{"compound": "orthorhombic VRuNiPt", "space_group": "Pmmm", "method": "TM", "near-Fermi-level density of states (DOS, window half-width ≈ 0.4 eV) [states/eV per atom]": 0.961}